Relaxed structures from a DFT study of an O vacancy near the interface of amorphous Al2O3 on SnO(001)

They can include metastable forms and reference structures, such as a clean host or a free molecule. Learned potentials proposed many of the starting structures, and made any amorphous part.

A periodic cell (Al100O245Sn96, charge +2), relaxed in HSE06+D3(BJ):
441
Lattice="10.7281 10.7281 0 -10.7281 10.7281 0 0 0 28.4067" pbc="T T T"
Sn 4.499 4.626 1.599
Sn -0.864 4.654 1.645
Sn 7.118 7.342 1.619
Sn -3.68 12.657 1.631
Sn -0.823 15.413 1.629
Sn 1.705 2.021 1.686
Sn -3.635 7.331 1.674
Sn -1.048 10.02 1.724
Sn 9.663 10.065 1.658
Sn 7.065 12.663 1.66
Sn 1.73 12.785 1.709
Sn 4.486 15.391 1.672
Sn 4.255 10.048 1.838
Sn 1.706 7.511 1.945
Sn -6.459 10.016 1.879
Sn 1.786 18.188 1.853
O 3.151 6.155 2.628
O -2.219 3.295 2.711
O 5.627 8.639 2.742
O -2.219 14.013 2.687
O -2.181 16.713 2.749
O 0.269 0.725 2.78
O 5.849 5.945 2.788
O -2.185 5.969 2.798
O 0.502 6.111 2.819
O -5.046 8.635 2.834
O -2.398 11.314 2.823
O 5.612 11.314 2.815
O 0.277 11.414 2.764
O -4.903 13.996 2.841
O 3.184 16.801 2.813
O 0.299 19.505 2.838
O 0.447 3.413 2.929
O 3.158 3.418 2.853
O -4.865 5.951 2.852
O -2.35 8.655 2.9
O 8.338 8.669 2.865
O 0.299 8.755 2.927
O -5.087 11.325 2.856
O -7.79 11.445 2.947
O 2.946 11.439 2.946
O 8.289 11.369 2.927
O 5.826 13.994 2.874
O 0.46 14.104 2.93
O 3.145 14.106 2.873
O 0.522 16.814 2.854
O -7.735 8.732 3.137
O 2.947 8.764 3.057
Sn -0.989 12.747 3.948
Sn -3.529 15.349 3.907
Sn -0.996 2.008 3.981
Sn -3.537 4.614 3.952
Sn 1.814 4.693 3.978
Sn -1.012 7.323 4.033
Sn 4.484 7.274 3.96
Sn -3.709 10.007 4.007
Sn 7.009 9.997 3.992
Sn 4.416 12.749 4.03
Sn -6.318 12.757 4.019
Sn 1.815 15.438 4.018
Sn -0.971 18.086 3.965
Sn -6.255 7.296 4.061
Sn -9.156 10.129 4.069
Sn 1.592 10.169 4.103
Sn 1.738 1.953 6.51
Sn -0.829 4.593 6.501
Sn 4.534 4.601 6.503
Sn -3.582 7.267 6.512
Sn 1.783 7.318 6.509
Sn 7.144 7.263 6.495
Sn -6.379 9.965 6.511
Sn -1.017 9.953 6.515
Sn 4.344 9.961 6.51
Sn 9.705 9.96 6.501
Sn -3.63 12.627 6.495
Sn 7.101 12.623 6.501
Sn 1.739 12.682 6.519
Sn -0.832 15.323 6.492
Sn 4.53 15.328 6.511
Sn 1.785 18.04 6.505
O 0.318 0.598 7.577
O -2.195 3.229 7.577
O 3.167 3.283 7.61
O -2.159 5.917 7.606
O 3.204 5.97 7.587
O -5.006 8.604 7.587
O 0.353 8.637 7.617
O 5.716 8.599 7.574
O -5.047 11.286 7.613
O 0.319 11.323 7.588
O 5.679 11.279 7.609
O -2.198 13.957 7.572
O 3.164 14.007 7.618
O -2.162 16.646 7.595
O 0.526 16.683 7.646
O 3.202 16.694 7.601
O 0.349 19.369 7.598
O 0.479 3.276 7.717
O -4.838 5.919 7.676
O 5.89 5.918 7.671
O 0.53 5.955 7.65
O -7.683 8.643 7.722
O -2.322 8.593 7.709
O 3.043 8.643 7.727
O 8.4 8.591 7.692
O -7.735 11.329 7.66
O -2.367 11.278 7.671
O 2.995 11.325 7.667
O 8.36 11.278 7.683
O -4.881 13.968 7.686
O 0.475 14.004 7.712
O 5.849 13.964 7.688
Sn -0.943 1.903 8.774
Sn -3.505 4.571 8.776
Sn 1.856 4.622 8.78
Sn -6.258 7.277 8.786
Sn -0.895 7.263 8.788
Sn 4.471 7.275 8.78
Sn -3.696 9.942 8.788
Sn 7.03 9.934 8.783
Sn -9.063 9.982 8.778
Sn 1.67 9.981 8.791
Sn -6.302 12.643 8.785
Sn -0.947 12.633 8.771
Sn 4.427 12.636 8.788
Sn -3.507 15.301 8.772
Sn 1.849 15.35 8.783
Sn -0.899 17.995 8.774
Sn -0.784 4.452 11.246
Sn 1.77 12.546 11.248
Sn -0.786 15.177 11.236
Sn 1.77 1.822 11.252
Sn -3.579 7.226 11.306
Sn 1.895 7.231 11.28
Sn 7.143 7.225 11.296
Sn -6.365 9.898 11.34
Sn -1.013 9.906 11.291
Sn 4.363 9.898 11.337
Sn 9.714 9.91 11.284
Sn -3.617 12.553 11.31
Sn 7.112 12.553 11.311
Sn -6.103 15.259 11.269
Sn 4.627 15.259 11.268
Sn 1.897 17.958 11.278
O 0.305 0.507 12.339
O 0.307 11.233 12.341
O -7.491 13.901 12.296
O 3.237 13.9 12.289
O -2.071 16.561 12.341
O -2.149 3.146 12.364
O -2.067 5.834 12.357
O 0.61 5.865 12.408
O 3.289 5.877 12.36
O 0.365 8.529 12.375
O -4.965 8.567 12.414
O 5.761 8.566 12.409
O -5.055 11.24 12.447
O 5.674 11.238 12.446
O -2.149 13.874 12.361
O 0.609 16.589 12.4
O 3.288 16.602 12.363
O 0.363 19.255 12.364
O 0.539 3.169 12.47
O -4.749 5.863 12.476
O -7.743 11.244 12.488
O -2.387 11.173 12.475
O 2.985 11.244 12.485
O 8.342 11.173 12.475
O -4.831 13.919 12.526
O 0.538 13.895 12.461
O 5.896 13.919 12.524
O -4.751 16.592 12.475
O -2.281 8.476 12.598
O 8.444 8.476 12.584
O -7.663 8.555 12.575
O 3.065 8.557 12.574
Sn -0.827 7.15 13.371
Sn -0.832 17.876 13.354
Sn 1.959 4.48 13.504
Sn 1.957 15.202 13.496
Sn -0.893 1.843 13.598
Sn -3.453 4.5 13.607
Sn 4.508 7.193 13.65
Sn -9.056 9.923 13.626
Sn -3.695 9.895 13.634
Sn 1.675 9.925 13.629
Sn 7.034 9.892 13.629
Sn -6.302 12.6 13.619
Sn -0.892 12.573 13.596
Sn 4.425 12.599 13.615
Sn -3.45 15.23 13.602
Sn -6.221 7.192 13.653
O -0.219 4.562 15.674
O -0.23 15.277 15.659
Al -0.305 6.522 15.916
Al -0.317 17.237 15.891
O 1.526 6.261 16.125
O 1.519 16.982 16.075
O -7.637 8.798 16.44
O 3.081 8.803 16.494
Al 1.386 4.537 16.58
Al 1.383 15.262 16.557
O 0.112 8.199 16.707
O 0.105 18.918 16.669
O -1.769 16.779 16.942
O 2.593 3.457 17.023
O -1.757 6.056 16.962
Al 1.88 7.721 17.017
O 2.588 14.191 17.037
Al 1.881 18.447 16.957
Al -1.17 15.112 17.144
Al -1.166 4.386 17.152
O 0.571 1.592 17.335
O 8.884 10.764 17.315
O -1.828 10.775 17.353
O 0.563 12.332 17.375
O -2.07 2.972 17.616
Al -6.845 9.774 17.602
O -2.073 13.708 17.64
Al -0.855 20.012 17.644
Al -0.841 9.297 17.683
Al 3.863 9.783 17.654
O -4.914 14.763 17.733
O 5.831 14.766 17.703
Al -8.531 12.716 17.818
Al 2.189 12.729 17.845
Al -1.025 1.507 17.885
O -7.325 11.419 17.911
Al -1.029 12.248 17.936
O -2.398 8.544 18.008
O 8.316 8.537 17.993
O -5.054 9.406 17.996
O 5.654 9.409 18.026
O 3.392 11.431 17.951
O 0.309 4.703 18.113
O 0.31 15.445 18.086
Al -3.378 10.215 18.216
Al 7.341 10.215 18.208
Al -2.338 6.854 18.418
Al -3.751 13.71 18.423
Al 6.982 13.709 18.406
Al -2.354 17.572 18.401
O -6.326 6.687 18.512
O 4.371 6.708 18.551
O 1.727 7.128 18.729
O -4 11.966 18.741
O 6.721 11.966 18.732
O 1.751 17.844 18.664
O -3.939 6.636 18.947
O -3.953 17.356 18.94
Al -4.972 5.152 19.037
Al -5.162 7.905 18.991
Al 5.562 7.9 19.007
O -7.643 9.316 19.129
Al -4.977 15.871 19.071
O 3.041 9.341 19.184
O -0.009 20.152 19.21
O -0.006 9.44 19.259
Al 0.525 5.913 19.42
Al 0.518 16.663 19.383
O -1.137 1.205 19.601
O -1.227 6.229 19.63
O -1.251 16.927 19.609
O -1.139 11.954 19.658
O -8.49 12.679 19.684
O 2.213 12.687 19.719
Al 3.254 16.91 19.707
O -3.631 4.085 19.833
Al 3.247 6.19 19.761
Al -7.684 11.012 19.823
Al 3.023 11.03 19.86
O -3.634 14.808 19.855
Al 1.593 19.323 19.931
Al 1.57 8.605 20.001
O -3.038 10.117 20.001
O 7.681 10.114 19.992
O 1.92 5.028 20.233
O 1.911 15.768 20.217
Al 9.548 10.075 20.445
O 4.582 15.884 20.448
O 4.585 5.17 20.486
Al -1.178 10.094 20.488
Al -4.288 11.514 20.498
Al 6.432 11.514 20.489
O -5.028 8.401 20.718
O 5.697 8.386 20.736
O -6.148 11.328 20.678
O 4.57 11.33 20.687
Al 2.117 3.31 20.808
Al 2.115 14.065 20.824
O 0.563 18.026 20.788
O 0.564 7.32 20.889
Al -0.73 2.007 21.054
O 2.999 7.359 21.128
O -8.825 10.01 21.09
Al -0.717 12.755 21.11
O 3.016 18.091 21.057
O 1.887 10.004 21.195
O -1.779 19.203 21.321
Al -1.279 6.702 21.4
O -1.773 8.49 21.355
Al -1.294 17.425 21.375
Al -3.488 9.016 21.535
Al 7.241 9.011 21.538
O -4.464 13.022 21.472
O 6.257 13.027 21.459
O 0.576 3.049 21.557
Al -3.459 3.886 21.59
O 0.585 13.816 21.601
Al -3.463 14.611 21.612
O -1.873 3.112 21.818
O 10.079 11.122 21.825
O -7.161 13.906 21.832
O 3.573 13.917 21.831
O -2.825 5.81 21.927
Al -6.248 7.93 21.923
O -0.605 11.134 21.873
O -1.861 13.865 21.868
O -2.836 16.531 21.932
Al 4.487 7.92 21.951
Al -6.096 12.535 21.985
Al 4.633 12.544 21.981
O -3.847 10.686 22.128
O 6.851 10.679 22.119
Al 1.51 17.177 22.073
Al 1.498 6.44 22.16
Al 4.361 15.593 22.227
Al 4.351 4.848 22.263
O -0.121 5.552 22.341
O -0.125 16.336 22.359
Al -8.612 9.485 22.738
O -5.714 6.503 22.751
O 4.999 6.495 22.791
Al 2.122 9.44 22.825
Al -0.604 3.87 22.884
Al -0.589 14.656 22.91
O 2.652 16.039 22.908
O 2.64 5.288 22.965
O -6.853 9.228 22.968
O 3.883 9.223 22.992
O -4.7 15.054 23.041
O 6.038 15.07 23.027
Al -3.97 6.362 23.145
O -3.823 8.249 23.094
O 6.919 8.244 23.104
Al -3.98 17.08 23.155
O 1.514 18.586 23.234
O 1.551 7.842 23.412
Al -0.188 0.581 23.52
Al -0.189 11.299 23.576
Al 7.404 11.349 23.604
Al -3.333 11.366 23.623
O -6.311 11.814 23.577
O 4.359 11.823 23.573
O -0.14 2.294 23.903
O -9.345 10.604 23.852
O -0.116 13.019 23.93
O 1.322 10.447 24.05
O 8.972 10.722 24.121
O 7.265 12.988 24.142
O -1.758 10.746 24.15
O -3.415 13.01 24.16
O -1.631 4.292 24.303
O -1.569 15.113 24.346
Al -6.051 9.999 24.352
Al 4.688 10.01 24.35
Al 2.688 15.604 24.63
Al 2.666 4.785 24.669
Al -4.847 14.084 24.696
Al 5.892 14.118 24.676
O -6.71 14.395 24.68
O 4.021 14.439 24.66
O -4.288 10.404 24.833
O 6.425 10.415 24.817
O -3.496 6.672 24.853
Al -3.813 8.473 24.875
Al 6.956 8.452 24.895
O -3.567 17.371 24.859
Al 1.472 18.194 24.936
O -0.227 6.563 24.99
Al 1.356 7.284 25.067
Al -6.97 12.549 25.116
Al 3.761 12.639 25.075
O -5.58 8.418 25.248
O 1.107 15.083 25.213
O 1.093 4.287 25.282
O 5.156 8.425 25.267
Al -2.35 2.94 25.431
Al -2.325 13.737 25.444
O 2.919 17.193 25.42
O -0.042 17.477 25.447
O 2.865 6.406 25.493
Al 0.501 2.497 25.582
Al -0.647 4.926 25.621
O -7.098 10.62 25.646
O 3.559 10.58 25.62
Al 0.526 13.377 25.56
O -8.609 12.555 25.71
O 2.13 12.639 25.731
Al -0.629 15.794 25.694
Al -9.019 10.724 25.816
O 1.459 19.644 25.828
O -3.715 4.046 25.91
Al 9.117 10.609 25.899
Al -1.628 10.652 25.923
Al 1.701 10.901 25.875
O -5.414 12.772 25.91
O 5.299 12.782 25.894
O -3.724 14.766 25.914
O -0.015 0.592 25.982
O -2.198 8.891 25.966
O 8.49 8.879 26.008
O -0.02 11.31 26.053
Al -1.114 7.508 26.194
Al -3.607 5.734 26.344
Al -6.379 7.227 26.306
Al 4.374 7.171 26.251
O -0.881 3.28 26.433
Al -4.4 11.474 26.442
Al 6.339 11.486 26.401
O 8.038 11.918 26.415
Al -3.632 16.447 26.35
O -2.699 11.928 26.464
O -0.848 14.075 26.452
O 0.649 8.143 26.561
Al -1.11 18.304 26.656
O -1.841 6.014 26.808
O -1.927 16.721 26.848
O 5.568 6.204 26.99
O -5.125 6.254 26.97
Al 3.933 9.975 27.338
O -7.275 8.243 27.449
O 3.472 8.217 27.373
Al -6.826 9.996 27.407
O 5.547 10.506 27.549
O 2.093 10.275 27.554
O -5.178 10.491 27.592
Al 1.623 19.417 27.617
O -8.577 10.409 27.695
Al 1.79 8.563 27.846
O -0.036 18.893 27.876

A periodic cell (Al100O245Sn96, charge +1, net moment 1 μB), relaxed in HSE06+D3(BJ):
441
Lattice="10.7281 10.7281 0 -10.7281 10.7281 0 0 0 28.4067" pbc="T T T"
Sn 1.723 2.041 1.728
Sn 4.528 4.634 1.667
Sn -0.808 4.714 1.67
Sn -3.591 7.369 1.692
Sn 7.148 7.363 1.659
Sn -1.063 10.113 1.741
Sn 9.678 10.101 1.688
Sn -3.658 12.679 1.698
Sn 7.071 12.689 1.683
Sn -0.795 15.45 1.672
Sn 4.521 15.376 1.69
Sn 1.724 12.78 1.756
Sn 1.793 7.504 1.945
Sn -6.453 10.012 1.889
Sn 4.255 10.026 1.864
Sn 1.809 18.198 1.865
O -2.197 3.345 2.71
O 3.212 6.108 2.745
O -2.193 14.071 2.724
O 0.272 0.753 2.826
O -4.818 5.955 2.849
O -2.132 6.028 2.821
O 5.904 5.952 2.827
O -5.037 8.636 2.846
O 5.668 8.639 2.788
O 5.612 11.318 2.834
O -2.137 16.76 2.804
O 3.222 16.789 2.814
O 0.323 19.535 2.845
O 3.175 3.39 2.896
O 0.562 6.139 2.89
O -2.345 8.714 2.937
O 8.37 8.714 2.898
O 0.33 8.803 2.891
O -5.097 11.319 2.88
O 0.273 11.476 2.859
O -4.879 13.998 2.92
O 5.85 13.997 2.926
O 3.166 14.09 2.899
O 0.56 16.851 2.904
O 0.473 3.44 2.96
O -7.789 11.429 2.975
O -2.421 11.401 2.965
O 2.937 11.417 2.981
O 8.292 11.412 2.951
O 0.48 14.153 2.964
O -7.72 8.718 3.164
O 3 8.733 3.158
Sn -0.986 2.054 3.998
Sn -3.496 4.645 3.962
Sn 1.849 4.713 4.025
Sn 4.523 7.288 4.028
Sn -0.952 7.39 4.031
Sn 7.019 10.022 4.013
Sn -0.982 12.798 4.017
Sn -3.494 15.378 3.954
Sn 1.852 15.451 4.04
Sn -0.935 18.128 3.999
Sn -6.227 7.292 4.063
Sn -3.71 10.024 4.053
Sn -9.142 10.132 4.092
Sn 1.591 10.153 4.128
Sn -6.31 12.742 4.057
Sn 4.426 12.735 4.054
Sn 1.752 1.958 6.53
Sn -0.806 4.621 6.517
Sn 4.557 4.601 6.526
Sn -3.556 7.284 6.526
Sn 1.81 7.323 6.53
Sn 7.174 7.284 6.52
Sn -6.368 9.965 6.532
Sn -1.006 9.983 6.534
Sn 4.36 9.964 6.532
Sn 9.72 9.985 6.523
Sn -3.616 12.645 6.523
Sn 7.114 12.643 6.52
Sn 1.754 12.687 6.537
Sn 4.556 15.328 6.528
Sn -0.807 15.353 6.517
Sn 1.809 18.049 6.527
O 0.327 0.615 7.613
O -2.177 3.259 7.592
O 3.184 3.278 7.635
O -2.131 5.945 7.635
O 3.233 5.963 7.618
O -4.988 8.609 7.611
O 5.739 8.608 7.606
O 0.371 8.658 7.622
O -5.039 11.289 7.634
O 0.328 11.342 7.622
O 5.69 11.288 7.631
O -2.179 13.989 7.594
O 3.184 14.005 7.639
O -2.133 16.677 7.634
O 3.232 16.689 7.622
O 0.369 19.388 7.612
O 0.496 3.295 7.733
O -4.81 5.925 7.691
O 5.919 5.926 7.687
O 0.558 5.976 7.684
O -2.304 8.622 7.732
O 8.423 8.623 7.725
O -7.725 11.325 7.687
O -2.359 11.309 7.712
O 3.005 11.324 7.693
O 8.368 11.309 7.711
O -4.863 13.973 7.726
O 0.495 14.024 7.733
O 5.867 13.971 7.725
O 0.557 16.705 7.686
O -7.665 8.639 7.759
O 3.063 8.639 7.761
Sn -0.931 1.929 8.792
Sn -3.483 4.589 8.795
Sn 1.877 4.627 8.801
Sn -6.233 7.277 8.804
Sn -0.871 7.29 8.805
Sn 4.497 7.277 8.802
Sn -9.049 9.988 8.802
Sn -3.685 9.956 8.809
Sn 1.683 9.987 8.809
Sn 7.044 9.955 8.806
Sn -6.29 12.642 8.808
Sn 4.441 12.64 8.809
Sn -0.931 12.659 8.794
Sn -3.484 15.32 8.795
Sn 1.876 15.357 8.802
Sn -0.873 18.023 8.8
Sn -0.77 4.466 11.246
Sn -0.77 15.193 11.243
Sn 1.784 1.825 11.261
Sn -3.572 7.237 11.308
Sn 1.913 7.236 11.289
Sn 7.154 7.237 11.304
Sn -1.003 9.927 11.294
Sn 9.724 9.929 11.293
Sn -3.606 12.565 11.322
Sn 1.784 12.551 11.259
Sn 7.123 12.565 11.323
Sn -6.088 15.26 11.281
Sn 4.642 15.26 11.28
Sn 1.913 17.964 11.288
Sn -6.356 9.9 11.353
Sn 4.373 9.9 11.353
O -7.476 13.899 12.309
O 3.252 13.899 12.307
O -2.058 16.58 12.346
O 0.315 0.521 12.352
O -2.134 3.166 12.371
O -2.056 5.853 12.352
O 0.625 5.877 12.417
O 3.304 5.874 12.374
O 0.375 8.543 12.371
O -4.956 8.572 12.43
O 5.771 8.571 12.428
O 0.316 11.248 12.353
O -2.134 13.894 12.369
O 0.625 16.603 12.413
O 3.303 16.601 12.374
O 0.374 19.27 12.367
O 0.553 3.181 12.47
O -4.735 5.869 12.482
O -7.734 11.243 12.502
O -5.045 11.244 12.456
O -2.377 11.193 12.491
O 2.995 11.243 12.502
O 5.684 11.243 12.456
O 8.351 11.193 12.492
O -4.817 13.924 12.548
O 0.552 13.908 12.467
O 5.911 13.924 12.547
O -4.735 16.598 12.481
O -2.272 8.496 12.596
O 8.455 8.496 12.593
O -7.654 8.553 12.596
O 3.075 8.554 12.596
Sn -0.819 7.166 13.364
Sn -0.821 17.893 13.358
Sn 1.971 4.483 13.51
Sn 1.971 15.209 13.506
Sn -0.88 1.862 13.607
Sn -3.435 4.515 13.614
Sn -9.049 9.928 13.639
Sn -3.683 9.905 13.642
Sn 1.68 9.928 13.64
Sn 7.045 9.904 13.641
Sn -6.29 12.602 13.632
Sn -0.88 12.59 13.606
Sn 4.438 12.602 13.631
Sn -3.434 15.243 13.611
Sn -6.207 7.194 13.665
Sn 4.521 7.194 13.665
O -0.234 15.282 15.647
O -0.23 4.563 15.652
Al -0.315 6.524 15.9
Al -0.32 17.243 15.889
O 1.517 6.263 16.089
O 1.514 16.987 16.07
O -7.645 8.804 16.429
O 3.082 8.805 16.449
Al 1.376 15.265 16.549
Al 1.376 4.54 16.559
O 0.106 8.201 16.685
O 0.101 18.923 16.668
O -1.772 6.057 16.938
O -1.776 16.779 16.928
O 2.585 3.469 17.024
Al 1.879 7.724 16.979
O 2.584 14.196 17.027
Al 1.878 18.451 16.955
Al -1.178 4.387 17.13
Al -1.178 15.111 17.129
O 0.559 1.609 17.326
O -1.833 10.774 17.341
O 8.886 10.77 17.319
O 0.558 12.336 17.351
O -2.08 2.975 17.604
Al -6.858 9.783 17.594
Al 3.864 9.784 17.613
O -2.075 13.703 17.627
Al -0.859 20.016 17.645
Al -0.851 9.292 17.666
O -4.906 14.758 17.699
O 5.823 14.762 17.679
Al -8.545 12.727 17.816
Al 2.184 12.729 17.826
Al -1.031 1.516 17.893
O -7.343 11.426 17.902
O 3.387 11.43 17.916
Al -1.028 12.245 17.928
O -2.41 8.541 17.985
O 8.311 8.538 17.977
O -5.068 9.408 17.983
O 5.654 9.407 17.995
O 0.297 4.714 18.084
O 0.3 15.446 18.073
Al -3.386 10.213 18.202
Al 7.337 10.215 18.196
Al -2.357 6.85 18.396
Al -3.754 13.704 18.406
Al 6.971 13.706 18.39
Al -2.362 17.574 18.386
O -6.348 6.691 18.492
O 4.369 6.699 18.51
O 1.729 7.118 18.681
O -4.007 11.961 18.722
O 6.715 11.963 18.714
O 1.737 17.841 18.655
O -3.96 6.633 18.919
O -3.963 17.355 18.915
Al -4.987 5.146 19.016
Al -5.181 7.903 18.974
Al 5.551 7.899 18.979
Al -4.983 15.867 19.038
O -7.665 9.319 19.114
O 3.046 9.33 19.134
O -0.015 9.43 19.237
O -0.019 20.159 19.212
Al 0.507 5.925 19.392
Al 0.504 16.66 19.375
O -1.138 1.228 19.612
O -1.254 6.211 19.607
O -1.132 11.946 19.649
O -1.263 16.927 19.595
Al 3.238 6.177 19.714
O -8.517 12.68 19.679
O 2.208 12.681 19.693
Al 3.237 16.905 19.69
O -3.649 4.082 19.815
Al -7.708 11.013 19.816
Al 3.017 11.018 19.831
O -3.646 14.806 19.832
Al 1.583 19.317 19.928
Al 1.578 8.589 19.956
O -3.045 10.113 19.986
O 7.68 10.118 19.98
O 1.899 5.027 20.21
O 1.895 15.76 20.203
O 4.569 5.155 20.441
O 4.562 15.875 20.419
Al -1.184 10.082 20.476
Al 9.541 10.086 20.45
Al -4.302 11.504 20.479
Al 6.428 11.507 20.474
O -5.044 8.397 20.699
O 5.695 8.387 20.707
O -6.164 11.322 20.654
O 4.565 11.323 20.657
Al 2.101 3.314 20.806
O 0.553 7.296 20.82
Al 2.1 14.053 20.807
O 0.548 18.02 20.779
O 2.996 18.092 21.036
Al -0.739 2.023 21.076
O 2.997 7.363 21.062
O -8.84 10.008 21.082
O 1.891 10.004 21.128
Al -0.724 12.734 21.116
O -1.789 8.476 21.331
O -1.787 19.205 21.315
Al -1.307 6.694 21.378
O -4.476 13.015 21.445
O 6.252 13.02 21.436
Al -1.308 17.422 21.365
Al -3.504 9.007 21.527
Al 7.232 9.008 21.531
O 0.573 3.062 21.584
Al -3.478 3.886 21.574
O 0.578 13.8 21.597
Al -3.473 14.602 21.59
O -1.879 3.147 21.819
O 10.061 11.132 21.835
O -7.163 13.898 21.801
O -1.871 13.863 21.84
O 3.562 13.906 21.804
O -2.854 5.805 21.903
Al -6.267 7.929 21.905
Al 4.476 7.911 21.91
O -0.63 11.112 21.871
O -2.846 16.531 21.911
Al -6.105 12.524 21.966
Al 4.625 12.535 21.958
Al 1.488 6.425 22.102
O -3.884 10.674 22.107
O 6.844 10.676 22.108
Al 1.494 17.168 22.064
Al 4.346 4.839 22.223
Al 4.342 15.58 22.201
O -0.14 16.326 22.343
O -0.144 5.586 22.351
O -5.741 6.492 22.713
O 4.992 6.485 22.74
Al -8.634 9.485 22.732
Al 2.116 9.441 22.76
Al -0.619 3.904 22.903
O 2.635 5.277 22.901
Al -0.607 14.645 22.898
O 2.638 16.028 22.89
O -6.875 9.219 22.955
O 3.876 9.208 22.957
O -4.707 15.048 23.013
O 6.008 15.05 23.002
Al -4.005 6.349 23.123
O -3.843 8.237 23.082
O 6.902 8.236 23.092
Al -3.994 17.07 23.135
O 1.496 18.581 23.223
O 1.53 7.826 23.293
Al -0.225 0.576 23.542
O 4.362 11.809 23.544
Al -3.367 11.338 23.611
Al -0.232 11.262 23.597
Al 7.387 11.341 23.604
O -6.337 11.803 23.553
O -9.367 10.612 23.835
O -0.231 2.299 23.91
O 1.334 10.472 23.948
O -0.184 12.997 23.913
O -1.811 10.679 24.121
O 8.944 10.684 24.114
O -3.433 12.991 24.13
O 7.288 12.994 24.121
O -1.611 4.395 24.321
Al -6.073 9.984 24.344
Al 4.679 9.981 24.329
O -1.587 15.104 24.331
Al 2.659 4.793 24.615
O -6.725 14.384 24.636
O 3.993 14.405 24.645
Al 2.674 15.582 24.612
Al -4.86 14.07 24.67
Al 5.867 14.081 24.656
O -3.597 6.626 24.827
O -4.329 10.396 24.82
O 6.409 10.4 24.808
O -3.583 17.352 24.84
Al -3.828 8.434 24.877
Al 6.942 8.435 24.889
Al 1.455 18.184 24.926
Al 1.512 7.441 25.011
Al -6.993 12.549 25.088
Al 3.734 12.588 25.061
O 1.074 4.297 25.197
O -5.609 8.409 25.244
O 1.091 15.052 25.179
O 5.145 8.41 25.267
Al -2.339 2.993 25.403
O 2.932 6.384 25.419
O -0.046 6.733 25.384
Al -2.333 13.703 25.418
O 2.895 17.176 25.405
O -0.051 17.454 25.439
Al 0.514 13.344 25.522
Al 0.483 2.534 25.555
O -7.129 10.619 25.626
O 3.558 10.571 25.585
Al -0.629 5.018 25.662
O -8.637 12.562 25.681
O 2.091 12.575 25.695
Al -0.642 15.768 25.682
Al -9.047 10.728 25.797
Al 1.681 10.799 25.807
O 1.432 19.641 25.808
O -0.043 0.587 25.947
O -3.752 4.021 25.885
Al -1.677 10.571 25.901
Al 9.087 10.597 25.895
O -0.052 11.211 25.938
O -5.434 12.765 25.884
O 5.282 12.753 25.866
O -3.732 14.745 25.889
O -2.299 8.842 25.986
O 8.474 8.855 26.006
Al -3.668 5.706 26.322
Al -6.408 7.216 26.298
Al 4.365 7.157 26.265
Al -3.64 16.425 26.334
O -0.878 3.318 26.426
Al -4.423 11.464 26.421
Al 6.312 11.463 26.407
O -2.714 11.895 26.43
O 8.011 11.895 26.421
O -0.854 14.04 26.428
Al -1.164 7.54 26.553
Al -1.122 18.282 26.648
O -1.944 5.968 26.803
O -1.935 16.695 26.833
O -5.176 6.229 26.979
O 5.581 6.205 26.998
Al 3.883 9.928 27.303
O -7.306 8.243 27.434
O 3.423 8.175 27.387
Al -6.854 9.997 27.385
O 2.073 10.253 27.524
O 5.489 10.488 27.544
O -0.002 8.203 27.635
O -5.216 10.508 27.586
Al 1.599 19.42 27.599
O -8.603 10.411 27.677
Al 1.67 8.544 27.808
O -0.048 18.874 27.867
